| Compound | Space group | System | Method | Result |
|---|---|---|---|---|
| GaB$_{2}$N$_{2}$P | Cm | under an applied pressure of 10 GPa | rev-vdW-DF2 | longest distance from Ga to its first shell of neighbours 1.826 Å; change in volume -14.57 % |
| ordered InSe$_{0.75}$S$_{0.25}$ | Cm | under biaxial strain of -1.5% in the (100) plane | PBE+D3(BJ) | calculated band gap 0.7 eV |
| Li$_{2}$O | Pn$\bar{3}$m | - | r2SCAN | calculated smallest direct gap 3.781 eV |
| C | Fd$\bar{3}$m | under biaxial strain of -1% in the (001) plane | CHGNet 0.3.0 (machine-learned potential) | energy relative to the unstrained cell 1.969 meV/atom; mean in-plane stress, positive in tension -5.876 GPa |